Calculated properties

BAs (F-43m) with Si on 6.25% of the As sites (2.3×10²¹ cm⁻³), periodic array of neutral dopants, at the undoped r2SCAN lattice, no spin-orbit coupling by HSE06 on r²SCAN geometries (remark: this method missed its lab check) → optical mass m_opt of the pristine host in the rigid-band approximation (RBA) at equivalent hole doping 0.380 m_0, unscreened Drude plasma frequency of the pure host with equivalent rigid-band hole doping 2.88 eV
α-Al2O3, Cl_O-O_i pair, charge 0, spin 1/2, about C1 symmetry, nucleus: O with 3 Al at 1.81 to 1.98 Å and 1 O at 1.86 Å, part of the defect, 1.86 Å from the atom with the most spin by r²SCAN on HSE06 geometries (remark: this charge is never the stable one) → electric quadrupole interaction constant eQV_zz/h of O-17 -5.31 MHz, spin density integrated over the atom's Voronoi cell 0.451 electrons
amorphous In-Ga-O with In:Ga = 1:1, In atom (bonded to 5 O at 2.06 to 2.29 Å), defect-free, quenched sample 8 by r²SCAN with semicore states (remark: such values missed their lab check, which had only other elements; a learned potential made the glass) → ¹¹⁵In nuclear quadrupole coupling constant (C_Q) -163 MHz
Si(001) with an overlayer of Al2O3, O vacancy (charge +2; 2.8 Å into the amorphous Al2O3 from the interface; nearest its centre are Al at 2.1 Å, O at 2.1 Å and O at 2.3 Å) in a stack by PBEsol on HSE06 geometries (remark: atoms' shifts narrowly missed their lab check; one small model of the interface; includes a wider rearrangement of the stack) → defect-induced initial-state O 1s core-level shift for one atom 3.0 Å from the defect center 0.72 eV, defect-induced initial-state O 1s binding-energy shift for one atom 3.1 Å from the defect center (3rd highest value among 3 site types at that distance) 0.33 eV, defect-induced initial-state O 1s binding-energy shift for one atom 3.1 Å from the defect center (2nd highest value among 3 site types at that distance) 0.60 eV, defect-induced O 1s core-level binding energy shift (initial-state approximation, single atom at 3.1 Å from the defect centre, highest-valued of 3 groups there) 0.69 eV, defect-induced initial-state Al 2p core-level shift for one atom 3.1 Å from the defect center 0.82 eV, defect-induced initial-state Al 2p core-level shift for one atom 3.2 Å from the defect center 0.84 eV
the reaction SiH4* → SiH3* + H* on Si-terminated TaSi2(10-12) precovered with 7.9 CH3 per nm², 1.53 nm² cell by RPBE//rev-vdW-DF2 (remark: the layer has a lower arrangement that the search missed; the surface itself rearranges; the layer rearranges into a higher form than its reference, and a lower one may exist) → coverage-induced shift of the transition-state energy from its clean-surface value, both relative to the gas phase 0.58 eV
GaAs, Pd_Ga, in its lowest form at each charge by DD-r²SCAN (remark: the spin is unsure) → (+/0) CTL above the VBM 0.10 eV, pressure coefficient of ε(+1/0) − E_V 1 meV/GPa, shift per unit pressure of the (+1/0) trap depth measured from the conduction band edge, E_C − E_T 113 meV/GPa
Si–N bond-breaking reaction between H2PO4⁻ and a cluster mimicking silicon nitride (Si(NHSiH3)F2-NHSiH3) under aqueous conditions, 3 further explicit waters, etchant at 1 mol/L, associative path by ωB97M-V/SMD//B3LYP-D4 (remark: this method missed its lab check) → ΔE_el(separated reactants → product complex) -105.3 kJ/mol
monoclinic HfO2 (P21/c), Sn on Hf's site next to Zr on Hf's site, charge -2, atom: Sn with 7 O at 2.14 to 2.60 Å, part of the defect by r2SCAN meta-GGA → ground-state Bader charge of Sn 1.54 e
HCOOH* decomposition into HCO* and OH* on the Mo(321) surface carrying 1.8 acac groups per nm², 1.67 nm² cell, acac: acetylacetonate by harmonic transition-state theory on r²SCAN+rVV10//rev-vdW-DF2 (remark: the same calculation in rev-vdW-DF2 missed its lab check on clean surfaces' barriers; the layer has a lower arrangement that the search missed; any barrier to entering the layer is left out) → log10 of the probability of reaction per impinging gas molecule at 300 °C, provided the layer does not block it 0.0
α-cristobalite SiO2(101) surface with 4.9 single silanol groups per nm², band of the Si-O stretch of OH bonded to Si (mixed with the bend of OH bonded to Si; motion of the slab's own bonds; the lower in wavenumber of 2 such; one mode per cell) at the reacting site before the step O-MoOCl3* + H2S → O-MoOCl2(SH)* + HCl (earlier: MoOCl4 binds at O-H and loses Cl as HCl), 1.6 nm² cell by r²SCAN+rVV10 → avg. bond length (stretching bonds) 1.633 Å, interatomic force constant along the bond axis, from the Cartesian Hessian 25.4 eV/Å²
amorphous mixed oxide of indium, gallium and zinc in the atomic proportions 1:3:2, O vacancy (charge +1) by LAK on r²SCAN geometries (remark: not checked against measurements; a learned potential made the glass; such forms are almost never the stable ones; some sites may ionize in a larger cell) → standard deviation of the full EPR spectrum due to In, Ga and H hyperfine coupling, averaged over 36 sites 146.7 mT, narrowest overall EPR linewidth (standard deviation) from In, Ga and H hyperfine interactions across 36 sites 33.5 mT, σ of the entire EPR pattern (In, Ga and H hfs), max of 36 sites 486.4 mT, 1σ spread over 36 sites in the rms width of the full EPR spectrum due to In, Ga and H hyperfine splittings 134.0 mT
isolated slab of 6 cation layers cleaved from bulk rutile TiO2 (P42/mnm) along the (110) plane, 2×1 cell, bare, doped with 1 Sr for Ti and 1 O vacancy per 38 Å² cell, dopants in the second cation layer by one-shot HSE06 on r²SCAN+rVV10 orbitals and geometries (remark: not checked against measurements) → solution energy (taking up rock-salt SrO and giving off rutile TiO2) 0.581 eV per Sr
Ni3Si (Pm-3m), L12 structure, in tension along [111], other stresses relaxed by DFT (PBEsol) (remark: not checked against measurements; in r2SCAN an instability sets in before the peak) → engineering strain at the peak of the tensile stress–strain curve 22.5 %
monolayer NbOFCl of NbOI2 type, F-top and Cl-bottom, relaxed from a polar start by HSE06 on r²SCAN+rVV10 geometries (remark: not checked against measurements; another form is lower than the polar one) → in-plane dipole moment per unit area (2D polarization) 113 pC/m, electrostatic potential jump across the slab, top minus bottom vacuum -1.087 V, Z_eff per metal atom over its polar displacement 9.8 e
amorphous-phase AlOF, ligand transfer F* + SOCl2 → Cl* + SOFCl, which hands Cl to a top Al atom (originally bonded to 4 F and 2 O), 1.39 nm² cell by r²SCAN+rVV10 (remark: not checked against measurements; one site of one small amorphous model; the starting site has a lower form) → binding energy of the reactant on the surface before reaction (negative if bound) -1.00 eV, reaction energy ΔE = E(separated products) − E(separated reactants) 0.28 eV, reaction energy from the separated reactants to the adsorbed products, before desorption 0.41 eV
inward hopping of O at the Si termination of IrSi(011), axes b < a < c, the most weakly bound atom of an adsorbed layer of 10.2 O atoms/nm² (8 per cell), with the others left on the surface, from its most stable site on the surface to that up to 2.15 Å deep by rev-vdW-DF2 (remark: not checked against measurements; the layer reconstructs the surface, and other reconstructions may be lower; a whole plane shifted sideways, so it may depend on the slab's size; the highest saddle may be that of a move along the surface; the saddle leads to a state with a displaced host atom) → effective barrier for the overall process, ZPE not included 2.76 eV, ΔE_ZPE (transition state minus initial state) -0.03 eV, rate prefactor ν at 300 °C 7e+12 s⁻¹
the reaction Si3H8* → SiH3SiHSiH3* + H* on Si-terminated Mo3Si(110) precovered with 7.4 Br per nm², 1.35 nm² cell by optB88-vdW//rev-vdW-DF2 (remark: not checked against measurements; it may split as it lands; the layer rearranges into a higher form than its reference, and a lower one may exist) → ΔE_r (each adsorbed species calculated separately) 0.91 eV
dangling orbital on arsenic back-bonded to two Ga atoms close to where Al2O3 meets the As-terminated (001) face of GaAs, 0.7 Å into the GaAs from interface 1, the upper As-terminated (001) face of GaAs against Al2O3, total charge 0, reaction: As-H → H in one of that atom's back bonds by HISS + transition-state theory with a kT/h prefactor (remark: one path at one site in one model; the bonds that change differ from those named; not checked against measurements) → log10 of the zero-point-energy-corrected forward reaction frequency in Hz (s⁻¹) at 125 °C -8.5, log10 of the zero-point-energy-corrected forward reaction frequency in Hz (s⁻¹) at 400 °C 0.5
gas-phase dissociative ionization e⁻ + Co(CO)2(NO)(NMe3) → Co(CO)2(NMe3) + NO⁺ + 2 e⁻ by ωB97M-V//ωB97X-D3(BJ) (remark: not checked against measurements; far from the other functionals; spin-contaminated) → thermochemical threshold at 0 K 11.18 eV
non-polar orthorhombic (Pbcn) Hf0.75Zr0.25O2 with Al on 6.25% of the cation sites and compensating vacancies on 1.56% of the O sites, stress-free, one quasi-random Hf23Zr7Al2O63 cell by r²SCAN+rVV10 (remark: not checked against measurements) → smallest of the three pseudocubic lattice parameters 4.924 Å, intermediate axis length of the pseudocubic unit cell 5.161 Å, length of the longest pseudocubic cell edge 5.623 Å
thermal ALD cycle Ru(Me-amd)2(CO)2 / purge / (CH3)2NNH2 / purge for Ru on Ru(0001), doses: 10 Pa for 2 s then 100 Pa for 10 s, with 5 s purges, Me-amd: N,N'-dimethylacetamidinate by a mean-field microkinetic model on r²SCAN+rVV10//rev-vdW-DF2 (worse than guessing on published processes) (remark: this model missed its lab check; the precursor already loosens a ligand as it lands; the model has no sink for the precursor's carbon, so any that stays limits growth; self-limited growth, with solid C favoured) → net growth per cycle of ruthenium at a deposition temperature of 400 °C 0.47 atoms/nm²
4H-SiC, Al_Si-B_C pair, in its lowest form at each charge by HSE06 hybrid DFT (remark: a charge isn't stable at this strain; not checked against measurements) → E_form(ε_biax = +2%) − E_form(ε_biax = 0), (001) plane, q = +4, E_F = E_V 281 meV
polar orthorhombic (Pca21) ZrO2 with Sc on 12.5% of the cation sites and Mo on 6.25% of the cation sites, stress-free, one quasi-random Zr26Sc4Mo2O64 cell, lowest unconstrained path found for polarization reversal in 32 formula units by r²SCAN+rVV10 (remark: not checked against measurements) → ΔE_sw (switching barrier) 14.1 meV per formula unit
amorphous In-Ga-O with In:Ga = 3:1, O atom (bonded to 3 In and 1 Ga at 1.96 to 2.44 Å), defect-free, quenched sample 7 by r²SCAN with semicore states (remark: such values missed their lab check; a learned potential made the glass) → ¹⁷O C_Q -3.21 MHz
ZrHfO4 (Pc), W_Hf-v_O pair, polar orthorhombic phase, Hf and Zr in alternate (001) planes, charge -1, spin 1/2, on the O site with 1 Hf and 2 Zr at a mean 2.11 Å, about C1 symmetry, nucleus: O with 1 Hf at 2.06 Å, 1 W at 2.06 Å and 1 Zr at 2.26 Å, 2.06 Å from the atom with the most spin by r²SCAN on HSE06 geometries (remark: this charge is never the stable one; the ground state is unsure; in a test radical the isotropic part was over 25% off the all-electron value) → isotropic ¹⁷O HFCC -9.70 MHz, anisotropic ¹⁷O hyperfine coupling constant b (A∥ = a + 2b) -6.59 MHz
2H-MoTe2, W_i by DD-RSH-CAM (remark: this charge state isn't settled) → nearest-neighbour W–Mo distance, charge state +1 2.59 Å, nearest-neighbour W–Mo distance, charge state 0 2.58 Å, nearest-neighbour W–Mo distance, charge state -2 2.58 Å
Cu (Fm-3m), substitutional Rh-F pair (both on Cu sites), 108-site supercell, 2.93 Å apart, on lattice sites 2.53 Å apart, sharing no host neighbours by PBEsol on rescaled r²SCAN geometries (remark: the same calculation in r2SCAN missed its lab check on indium's pairs in Cu and Ag) → binding energy (positive for attraction) -0.120 eV
rhombohedral YOF (R-3m), Cr_i by DD-RSH-CAM (remark: a lower state may be missing; a further charge may be stable; the carriers may be the host's own; a charge may not be stable; this method missed its lab check) → lowest stable charge state -2 e
V_O near the a-HfO2/a-Al2O3 interface, 0.1 Å into the amorphous Al2O3 from interface 1, at a site bonded to 1 Al + 2 Hf by HSE06 hybrid DFT (remark: one site in one model) → net spin magnetic moment in charge state -1 1 μ_B, d(Hf–Hf), shortest across the vacancy in the -1 charge state 2.95 Å, largest atomic Hirshfeld spin population, on Hf, charge state -1 0.47 μ_B
unpassivated Ge(100) reconstructed into asymmetric dimers with p(2×2) periodicity, band of the Ge-N stretch of N bonded to two C and Ge (one mode per cell) at the reacting site after the step Hf(NMe2)4 → Hf(NMe2)3* + NMe2*, 1.3 nm² cell by DFT (PBEsol) (remark: another conformer than in r2SCAN+rVV10; the product may have lower forms) → ν̃_harm 527 cm^-1
CH3CH(CH3)OH* → CH3CH(CH3)O* + H* on Ir(111) already carrying 7.8 × 10¹⁴ Cl adatoms/cm², 1.03 nm² cell by harmonic transition-state theory on r²SCAN+rVV10//rev-vdW-DF2 (remark: the same calculation in rev-vdW-DF2 missed its lab check on clean surfaces' barriers; the barrier may be too high, as the path starts above the reactants' lowest state; the search may have missed a lower arrangement of the layer; may be too fast, as any rise to the separated fragments isn't counted) → log10 of the probability of reaction per impinging gas molecule at 300 °C, provided the layer does not block it -10.6
amorphous Ga2O3, Ga atom (bonded to 4 O at 1.81 to 1.89 Å), defect-free, quenched sample 6 by r²SCAN with semicore states (remark: such values missed their lab check; a learned potential made the glass) → ⁷¹Ga quadrupolar coupling constant C_Q -20.3 MHz